Computed values

manganese at a Σ5 coincidence-site-lattice symmetric tilt boundary in fcc Rh, (310) plane and [001] tilt axis, sitting substitutionally on Rh positions, solute excess counted as 1.09 solute atoms per nm²; LDA; magnetic moment of the Mn solute 3.58 μB
Mn at the Σ17 (410)[001] symmetric tilt grain boundary in fcc Cu, sitting substitutionally on Cu positions, solute excess counted as 3.79 solute atoms per nm²; LDA; magnetic moment of the Mn solute 3.79 μB
Mn at the (11-22)[1-100] symmetric tilt grain boundary in hcp Ru, substituting for Ru, 1.06 solute atoms per nm²; PBEsol; magnetic moment of the Mn solute 2.39 μB
CsCl-type NiAl Σ3 (112)[1-10] symmetric tilt boundary with Mn replacing Al, solute coverage 4.98 atoms/nm²; LDA; magnetic moment of the Mn solute 3.00 μB